DFT results

Q: What does r2SCAN give for neutral Se on the Te site (next to 2 Mo and 1 W) in a sheet of WMo₂Se₃Te₃ (supercell size: 27 atoms) (remark: doubtful)?
A: The conduction band minimum below the vacuum level is 3.80 eV.

Task: estimate the r2SCAN+rVV10 result for a two-dimensional crystal of PdSnSe₄ (#10) (2 monolayers).
Answer: conduction band minimum below the vacuum level 5.22 eV

Task: estimate the LDA result for a two-dimensional crystal of ordered Hf₀.₅Zr₀.₅S₁.₇₅Se₀.₂₅ (#8) (1L).
Answer: conduction band minimum below the vacuum level 5.53 eV

Q: What does r2SCAN+SOC give for the (110) surface of Ti3Te4 (C2/m) (7.1 Å film)?
A: The conduction band minimum below the vacuum level is 4.57 eV.

Q: What does r2SCAN+D3(BJ) give for the (100) surface of Cs3AuGe4 (Pmmn) (14.2 Å film)?
A: The conduction band minimum below the vacuum level is 1.67 eV.

Task: estimate the HSE06+D3 result for a two-dimensional crystal of ordered PtS₁.₅Se₀.₅ (#11) (2 monolayers).
Answer: conduction band minimum below the vacuum level 4.50 eV

Q: What does r2SCAN+D4 give for neutral S on the Te site in a sheet of Bi₂STeI₂ (supercell size: 36 atoms) (remark: doubtful)?
A: The conduction band minimum below the vacuum level is 4.65 eV.

Q: What does EV93 give for the (010) surface of SrSnS2 (P21/m) (6.2 Å film)?
A: The conduction band minimum below the vacuum level is 3.25 eV.

Task: estimate the PBEsol result for the (010) surface of BaS2 (C2/c) (9.4 Å film).
Answer: conduction band minimum below the vacuum level 2.65 eV

Q: What does r2SCAN+D3(BJ) give for the LiInSi₂O₆ pyroxene (001) surface (10.1 Å thick film)?
A: The conduction band minimum below the vacuum level is 3.91 eV.

Q: What does HSE06 give for the B₄PAsSb₂ (112̄0) surface (#160) (3.5 Å thick film)?
A: The conduction band minimum below the vacuum level is 3.83 eV.

Q: What does PBEsol give for the Cd₂ZnSe₃ (112̄0) surface (#156) (6.3 Å thick film)?
A: The conduction band minimum below the vacuum level is 4.06 eV.

Q: What does HSE06 give for the (11-20) surface of KCrOsO6 (P312) (5.1 Å film) (remark: not the ground state; doubtful: this k-mesh is coarse for a metal)?
A: The conduction band minimum below the vacuum level is 3.85 eV.

Task: estimate the HISS result for the (010) surface of Li2TlCl3 (Immm) (10.2 Å film).
Answer: conduction band minimum below the vacuum level 2.40 eV

Q: What does HISS give for the ordered Sr₀.₅Ca₀.₅ZnSi (112̄0) surface (#164) (4.2 Å thick film)?
A: The conduction band minimum below the vacuum level is 2.67 eV.

Q: What does PBEsol give for the CuAlSe₂ (101) surface (#84) (12.5 Å thick film)?
A: The conduction band minimum below the vacuum level is 3.80 eV.

Q: What does HSE06 give for the layered perovskite Sr₂VO₄ (100) surface (3.8 Å thick film) (remark: doubtful)?
A: The conduction band minimum below the vacuum level is 1.44 eV.

Q: What does HSE06 give for a neutral S vacancy (next to 2 Cu and 2 Zr) in a sheet of Cu2ZrS3 (36-atom cell) (remark: doubtful)?
A: The conduction band minimum below the vacuum level is 4.44 eV.

Q: What does HSE06 give for the CuSnSbSe₃ (110) surface (#11) (10.7 Å thick film)?
A: The conduction band minimum below the vacuum level is 3.84 eV.

Task: estimate the HSE06 result for the Hg₃S₂Se (010) surface (#36) (10.9 Å thick film).
Answer: conduction band minimum below the vacuum level 4.71 eV

Task: estimate the LAK result for a (001) film of SrS (about 15 Å thick, with Pb for the outermost Sr).
Answer: conduction band minimum below the vacuum level 3.01 eV

Q: What does HISS give for a two-dimensional crystal of V₂CdCl₆ (#12) (1L) (remark: not the ground state)?
A: The conduction band minimum below the vacuum level is 2.71 eV.

Q: What does TASK give for the CaC₄O₄ (110) surface (#141) (7.3 Å thick film)?
A: The conduction band minimum below the vacuum level is 2.95 eV.

Q: What does HISS give for the K₂Pt (111) surface (#225) (8.6 Å thick film)?
A: The conduction band minimum below the vacuum level is 1.38 eV.

Task: estimate the HISS result for the ordered LiBr₀.₅I₀.₅ (010) surface (#8) (4.3 Å thick film).
Answer: conduction band minimum below the vacuum level 1.78 eV

Task: estimate the r2SCAN+SOC result for the ScCuSnS₃ (110) surface (#36) (10.8 Å thick film).
Answer: conduction band minimum below the vacuum level 3.68 eV

Task: estimate the PBEsol result for the KScTi₂O₆ (001) surface (#15) (8.8 Å thick film).
Answer: conduction band minimum below the vacuum level 2.60 eV

Task: estimate the optB88-vdW result for the RbLaSe₂ (112̄0) surface (#166) (13.2 Å thick film).
Answer: conduction band minimum below the vacuum level 2.19 eV

Task: estimate the HSE06 result for the (110) surface of La3NOS2 (C2/m) (7.8 Å film).
Answer: conduction band minimum below the vacuum level 1.57 eV

Task: estimate the vdW-DF2 result for a two-dimensional crystal of CoSb₂O₃Br₂ (#2) (1L) (remark: not the ground state).
Answer: conduction band minimum below the vacuum level 4.87 eV

Task: estimate the HSE06 result for the MgTe (010) surface (#59) (14.0 Å thick film).
Answer: conduction band minimum below the vacuum level 3.05 eV

Task: estimate the r2SCAN result for substitutional As on the S site (site 4 of 4) in a sheet of ordered W₀.₂Mo₀.₈S₀.₈Se₁.₂ (12.5% As-doped) (remark: doubtful).
Answer: conduction band minimum below the vacuum level 5.79 eV